Calculations on MgCuBe4 (F-43m) with DFT-PBEsol yield a ρ(300 K) for 8 nm × 8 nm wire of 25.0 μΩ cm.
Calculations on Ra3SnS (Pnma) with DFT (r2SCAN) yield a density ρ of 5.97 g cm⁻³, an energy above the convex hull of competing phases of 31 meV/atom and a cohesive energy (E_coh) of 3.37 eV/atom.